According to r2SCAN with HSE06's shift, amorphous Pb46Bi29Te25 oxide (remark: a learned potential made the glass) has a calculated Tauc gap energy ET of 3.09 eV and an index of refraction (n) for 633 nm light of 2.247. According to r2SCAN, amorphous Co₀.₈₄B₀.₁₆ (remark: a learned potential made the glass) has a density ρ of 8.495 g/cc, an average coordination number Z of 12.2, a mean bond length ⟨d⟩ of 2.424 Å and a ΔEf of 0.0596 eV atom⁻¹. At the r2SCAN level, amorphous silicon boron oxynitride (Si₀.₈₄B₀.₁₆O₀.₃₃₄N₁.₀₅₇) (remark: a learned potential made the glass) shows a static dielectric constant ε0 of 6.96. According to HSE06, amorphous silicon aluminum oxynitride (Si₀.₈Al₀.₂O₁.₃₈₂N₀.₃₄₅) (remark: a learned potential made the glass) has a calculated Eg (with band tails) of 5.20 eV. At the r2SCAN level, amorphous Cu₀.₇₃La₀.₁₆Ni₀.₁₁ (remark: a learned potential made the glass) shows a density ρ of 8.083 g/cc, a mean bond length ⟨d⟩ of 2.755 Å and a ΔEf of -0.0561 eV atom⁻¹. According to r2SCAN with HSE06's shift, amorphous Al2O3-Y2O3-SiO2 (molar ratio 36:24:40) (remark: a learned potential made the glass) has a calculated Tauc gap energy ET of 6.22 eV and an index of refraction (n) for 633 nm light of 1.723. At the r2SCAN+rVV10 level, amorphous Se₀.₇₁Ga₀.₂₄Ge₀.₀₅ (remark: a learned potential made the glass) shows a density ρ of 4.513 g/cc, a modulus of elasticity of 22.9 GPa, an average coordination number Z of 2.80, a mean bond length ⟨d⟩ of 2.412 Å and a ΔEf of -0.350 eV atom⁻¹. According to r2SCAN, amorphous Si₀.₅₁B₀.₃₄P₀.₁₅O₁.₉ (remark: a learned potential made the glass) has a static dielectric constant ε0 of 4.02. At the r2SCAN with HSE06's shift level, amorphous Se₀.₄₅Te₀.₄₄Ge₀.₁₁ (remark: a learned potential made the glass; this method failed a lab check: Tauc gap, between like materials) shows a calculated Tauc gap energy ET of 0.863 eV. According to r2SCAN, amorphous W₀.₇₁B₀.₂₉ (remark: a learned potential made the glass) has a density ρ of 16.70 g/cc, an average coordination number Z of 12.0, a mean bond length ⟨d⟩ of 2.674 Å and a ΔEf of 0.108 eV atom⁻¹. At the r2SCAN with HSE06's shift level, amorphous Si57Al30K13 oxide (remark: a learned potential made the glass) shows a calculated Tauc gap energy ET of 6.54 eV and an index of refraction (n) for 633 nm light of 1.501. According to r2SCAN+rVV10, amorphous Zn₀.₅₁Ge₀.₃W₀.₁₉O₁.₆₈ (remark: a learned potential made the glass) has a density ρ of 5.591 g/cc, a modulus of elasticity of 69.3 GPa, an average cation CN of 4.49, a mean bond length ⟨d⟩ of 1.893 Å and a ΔEf of -1.85 eV atom⁻¹. According to r2SCAN+rVV10, amorphous silicon aluminum boron oxynitride (Si₀.₅Al₀.₄B₀.₁O₀.₉₈₇N₀.₅₀₉) (remark: a learned potential made the glass) has a density ρ of 2.746 g/cc, a modulus of elasticity of 143 GPa, an average cation CN of 4.00, a mean bond length ⟨d⟩ of 1.725 Å and a ΔEf of -2.28 eV atom⁻¹. According to r2SCAN with HSE06's shift, amorphous silicon aluminum oxynitride (Si₀.₅₇Al₀.₄₃O₀.₆₄₇N₀.₇₅₉) (remark: a learned potential made the glass) has a calculated Tauc gap energy ET of 5.02 eV and an index of refraction (n) for 633 nm light of 1.839. According to r2SCAN, amorphous La₀.₅Ti₀.₃₁Hf₀.₁₉O₁.₇₅ (remark: a learned potential made the glass) has a static dielectric constant ε0 of 24.4. At the r2SCAN level, amorphous Fe₀.₇₂B₀.₂W₀.₀₈ (remark: a learned potential made the glass) shows a density ρ of 8.681 g/cc, an average coordination number Z of 12.1, a mean bond length ⟨d⟩ of 2.499 Å and a ΔEf of 0.0871 eV atom⁻¹. At the r2SCAN with HSE06's shift level, amorphous silicon boron oxynitride (Si₀.₉₄B₀.₀₆O₀.₈₈₄N₀.₇₂₄) (remark: a learned potential made the glass) shows a calculated Tauc gap energy ET of 5.23 eV and an index of refraction (n) for 633 nm light of 1.712. At the r2SCAN+rVV10 level, amorphous As50Te39Se11 (remark: a learned potential made the glass) shows a density ρ of 5.114 g/cc, a modulus of elasticity of 18.9 GPa, an average coordination number Z of 2.51, a mean bond length ⟨d⟩ of 2.579 Å and a ΔEf of 0.0880 eV atom⁻¹. According to r2SCAN with HSE06's shift, amorphous Te₀.₃₁Sb₀.₃S₀.₂₄As₀.₁₅ (remark: a learned potential made the glass; this method failed a lab check: Tauc gap, between like materials) has a calculated Tauc gap energy ET of 0.837 eV. At the r2SCAN level, amorphous Ti₀.₅₅Y₀.₂₆Cu₀.₁₂Mg₀.₀₇ (remark: a learned potential made the glass) shows a density ρ of 4.670 g/cc, an average coordination number Z of 11.9, a mean bond length ⟨d⟩ of 3.067 Å and a ΔEf of 0.129 eV atom⁻¹. At the a learned potential level, amorphous S₀.₇₁Si₀.₁₈Ga₀.₁₁ shows a density ρ of 2.011 g/cc, an atomic number density ρ0 of 34.12 atoms/nm³ and a MCN of 2.625. At the r2SCAN+rVV10 level, amorphous C₀.₆₅B₀.₂₆N₀.₀₉ (2.382 g/cc) (remark: a learned potential made the glass) shows a modulus of elasticity of 299 GPa, an average coordination number Z of 3.28, a mean bond length ⟨d⟩ of 1.501 Å, a ΔEf of 0.263 eV atom⁻¹ and a pressure of 3.4 GPa. According to r2SCAN+rVV10, amorphous silicon aluminum oxynitride (Si₀.₇₇Al₀.₂₃O₀.₉₄₂N₀.₆₂₈) (remark: a learned potential made the glass) has a density ρ of 2.846 g/cc, a modulus of elasticity of 146 GPa, an average cation CN of 4.07, a mean bond length ⟨d⟩ of 1.717 Å and a ΔEf of -2.15 eV atom⁻¹. At the r2SCAN+rVV10 level, amorphous Si53Al47 oxynitride with 15% N (remark: a learned potential made the glass) shows a density ρ of 2.802 g/cc, a modulus of elasticity of 123 GPa, an average cation CN of 4.17, a mean bond length ⟨d⟩ of 1.730 Å and a ΔEf of -2.72 eV atom⁻¹.